DFT results

Formula  Symmetry  Theory  Result
Pd3AgZn  C2/m  r²SCAN  cell volume per atom 15.0 Å³/atom
TbCo9Si2  I41/amd, no. 141  r²SCAN  cell volume per atom 12.2 Å³/atom
Sc6CuAl5  Cmmm, no. 65  r²SCAN  partial DOS of Sc 3d states at EF per eV and Sc atom 0.73; partial DOS of Cu 3d states at EF per eV and Cu atom 0.24; partial DOS of Al 3p states at EF per eV and Al atom 0.18
LaY5Cu4  P4/mmm, no. 123  r²SCAN  calculated Eg 0.00 eV